Simulation summary

When Cl<sub>5</sub>FTl<sub>2</sub>V<sub>2</sub> (P4/mmm, #123) is calculated with r²SCAN+U, the crystallographic density D<sub>x</sub> is 5.11 g/cc and the energy above the convex hull of competing phases is 35 meV/atom.